Gd-substituted wurtzite AlN (33.3% cation-site substitution), (0001) film, -2% biaxial strain, one Al32Gd16N48 SQS, lowest-barrier unconstrained switching path found, 48 f.u.
functional: r²SCAN+rVV10
remark: 4f levels left out
VTS per cation: 25.48 Å³
axial ratio c/a at the transition state: 1.663
calculated bandgap energy (at the transition state): 3.05 eV

Y-substituted polar orthorhombic Hf0.5Zr0.5O2 with Y on 6.25% of cation sites and 1.56% of the O sites vacant to compensate it, film orientation (001), -2% biaxial strain, Hf15Zr15Y2O63 simulation cell, one quasi-random structure
functional: r²SCAN+rVV10
average volume per cation: 32.96 Å³
average anion off-centering along the polar direction, relative to the fluorite sites: 0.284 Å
mean of the two in-plane normal stresses (positive in tension): -9.7 GPa